With DFT-HSE06, we obtain for the C<sub>O</sub>-Li<sub>i</sub> complex in monoclinic Ga<sub>2</sub>O<sub>3</sub> (charge 0, spin 1/2, on the O site with 4 Ga at a mean 2.01 Å, about C1 symmetry, nucleus: Ga with 5 O at 1.95 to 2.17 Å and 1 C at 2.05 Å, 2.05 Å from the atom with the most spin) (remark: this charge is never the stable one) a C<sub>Q</sub>(⁶⁹Ga) of -36.0 MHz, a η of 0.07, a spin-up minus spin-down electron count in the atom's Voronoi cell of 0.021 electrons, a spin-up minus spin-down s occupation in the atom's PAW sphere of 0.004 electrons, a N<sub>p</sub>↑ − N<sub>p</sub>↓ in the atom's PAW sphere of 0.010 electrons and an atomic d spin population ρ<sub>d</sub> (PAW sphere) of 0.007 electrons.

With PBEsol on HSE06 geometries, we obtain for the Mn<sub>Ga</sub>-P<sub>N</sub> complex in wurtzite GaN [P6<sub>3</sub>mc] (charge +1, spin 3/2, about Cs symmetry, nucleus: Ga with 4 N at 1.92 to 1.99 Å, 2.92 Å from the atom with the most spin) a C<sub>Q</sub>(⁶⁹Ga) of 17.0 MHz and a spin-up minus spin-down electron count in the atom's Voronoi cell of 0.007 electrons.

Calculations on the Ga<sub>In</sub>-O<sub>i</sub> complex in bixbyite In<sub>2</sub>O<sub>3</sub> (charge +1, spin 1/2, on the In site with 6 O at a mean 2.19 Å, about C1 symmetry, nucleus: Ga with 6 O at 1.90 to 2.21 Å, part of the defect, 2.01 Å from the atom with the most spin) with r2SCAN on HSE06 geometries yield a C<sub>Q</sub>(⁶⁹Ga) of 24.8 MHz and a spin-up minus spin-down electron count in the atom's Voronoi cell of -0.006 electrons.

Calculations on the Ga<sub>Hf</sub>-W<sub>Hf</sub> complex in ordered Hf<sub>0.5</sub>Zr<sub>0.5</sub>O<sub>2</sub> [Pc] (polar orthorhombic phase, Hf and Zr in alternate (001) planes, charge -2, spin 3/2, about C1 symmetry, nucleus: Ga with 6 O at 1.93 to 2.19 Å, part of the defect, 3.52 Å from the atom with the most spin) with r2SCAN on HSE06 geometries (remark: the sign means little, as η is near 1) yield a C<sub>Q</sub>(⁶⁹Ga) of 9.96 MHz.